protoenstatite (MgSiO3) / SCAN / formation energy per atom -3.10 eV per atom [measured: formation enthalpy = -3087.9 kJ/mol for Mg2Si2O6 (protoenstatite, 298 K)]
NiC (P-3m1) / r2SCAN+rVV10 / formation energy per atom 0.03 eV per atom
TaGaO2 (Cmmm) / r2SCAN / formation energy per atom -2.04 eV per atom
Pt3CoFe4 (P4/mmm) / r2SCAN / formation energy per atom -0.25 eV per atom
PtTiO4 (P21/c), no spin / r2SCAN / formation energy per atom -1.96 eV per atom
Sn2CaSe4F2 (P-3m1) / r2SCAN / formation energy per atom -1.62 eV per atom
ZrAsF (P2) / r2SCAN+rVV10 / formation energy per atom -2.31 eV per atom
TlPr2MnTe5 (P-1) / r2SCAN / formation energy per atom -1.16 eV per atom
FeCoAl3 (P4mm) / r2SCAN / formation energy per atom -0.34 eV per atom
Pd2IrFe (I4/mmm) / r2SCAN / formation energy per atom 0.01 eV per atom
IrW3C2 (P-6m2) / r2SCAN / formation energy per atom -0.17 eV per atom
Ta2Sn4Hf2O13 (P1) / r2SCAN / formation energy per atom -2.62 eV per atom
KClO3 (P-4m2) / r2SCAN / formation energy per atom -0.80 eV per atom [measured: KClO3 (P21/m): formation enthalpy = -95.1 kcal/mol (single crystal, 298 K)]
FeIn2SiSe6 (P63/mcm) / r2SCAN+rVV10 / formation energy per atom -0.40 eV per atom
GaCuSi2 (Cmmm) / r2SCAN / formation energy per atom 0.00 eV per atom
Ga5NiSr2Si (Cmcm) / r2SCAN / formation energy per atom -0.43 eV per atom
PtBiS3 (P-1) / r2SCAN+rVV10 / formation energy per atom -0.34 eV per atom
Ta3Ir3Sr2Ba4O18 (P-3m1) / r2SCAN / formation energy per atom -2.67 eV per atom
ScAlTiO5 (P-1) / r2SCAN / formation energy per atom -3.47 eV per atom
Sc2Ni2Te5 (R-3m) / r2SCAN+rVV10 / formation energy per atom -0.84 eV per atom
La3ScAs4 (R3m) / r2SCAN+rVV10 / formation energy per atom -1.73 eV per atom
ordered CaMg0.5Zn0.5AsCl (R3m) / HSE06 / formation energy per atom -1.53 eV per atom
Bi2SnPd2 (Pnma) / r2SCAN+rVV10 / formation energy per atom -0.30 eV per atom
CrGe4 (Pmma) / r2SCAN / formation energy per atom 0.04 eV per atom